Task: estimate the DFT (r2SCAN) result for V2Se3(010) (P-1) (13.2 Å film) (remark: not the ground state).
Answer: electron affinity 5.09 eV

Q: What does WC give for the (100) surface of Cu2ZnO3 (Pmmn) (7.8 Å film)?
A: The electron affinity is 4.69 eV.

Q: What does TASK give for a two-dimensional structure of Zr3S2Se4?
A: The electron affinity is 4.80 eV.

Q: What does rVV10 give for a two-dimensional structure of AuTlBr4 (C2/m) (3 layers)?
A: The electron affinity is 6.10 eV.